Calculated properties

Q: What does rev-vdW-DF2 give for S_N in In₃NP₂ [P3m1] (1/4 substitution)?
A: The substitutional energy is -2.43 eV.

Q: What does LDA give for ScCdInO₄ [R3m]?
A: The cell volume per atom is 13.2 Å³/atom.

Q: What does LDA give for a freestanding sheet of ZrAsBr [P3m1] (3-layer slab) (remark: doubtful)?
A: The VBM depth below vacuum is 4.41 eV.

Task: estimate the PET-MAD-S 1.6 (machine-learned potential) result for the (112̄0) surface plane of InBP₂ [R3m] (7.3 Å slab).
Answer: E_surf 0.31 J/m^2

Q: What does LDA give for Se_Te× in WTiSe₂Te₂ [P6̄m2] (24-atom supercell, elemental reference states) (remark: doubtful: it includes the strain energy of another functional's geometry)?
A: The formation energy E_f is -0.86 eV.

Task: estimate the PBE result for the (010) surface plane of MnNiP [Pnma] (5.2 Å slab).
Answer: work function 4.38 eV

Q: What does r2SCAN+rVV10 give for a freestanding sheet of boron phosphide [P6₃/mmc] (3-layer slab)?
A: The directional harmonic mean hole mass ⟨1/m_h*⟩⁻¹ is 0.183 m_e.

Task: estimate the PBEsol result for the (001) surface plane of CoCu [P2/m] (6.1 Å slab).
Answer: net magnetic moment μ 0.84 μ_B/atom

Q: What does PBE give for a vanadium dopant on a Ti site in Ti₃MnO₈ [P6₃mc] (1/6 substitution)?
A: The net μ_spin per cell is 7 Bohr magnetons and the maximum spin magnetic moment on a single atom is 2.854 Bohr magnetons.

Task: estimate the LDA result for the (100) surface plane of WGeSi [I4mm] (9.8 Å slab).
Answer: electronic density of states near the Fermi level (within about 0.2 eV) 0.571 states/eV per atom

Q: What does PBE0@PBE give for the (110) surface plane of zinc-blende aluminum phosphide [F4̄3m] (7.8 Å slab)?
A: The theoretical lowest direct band-gap energy E_dir is 3.232 eV.
As measured, bulk AlP (F-43m) has a smallest direct gap of 3.62 eV.

Q: What does PBEsol give for the (100) surface plane of Ga₃N₂As [Imm2] (3.4 Å slab)?
A: The theoretical lowest direct band-gap energy E_dir is 2.526 eV.

Q: What does LDA give for the (100) surface of VIrO4 [Cmmm] (9.4 Å film)?
A: The electronic density of states near the Fermi level (within about 0.2 eV) is 0.732 states/eV per atom.

Task: estimate the r2SCAN result for the (100) surface of D022 VNi3 [I4/mmm] (3.5 Å film) (remark: doubtful: it includes the strain energy of another functional's geometry).
Answer: E_surf 2.88 J/m^2

Q: What does RPBE give for a neutral Mn-on-Ni antisite in MnNiF4 [Cmmm] (24-atom cell)?
A: The net μ_spin per cell is 8.999 Bohr magnetons and the maximum spin magnetic moment on a single atom is 4.519 Bohr magnetons.

Q: What does AM05 give for LaHg [P4/mmm] (under +3% of biaxial strain in the (001) plane)?
A: The electronic density of states near the Fermi level (within about 0.4 eV) is 1.107 states/eV per atom.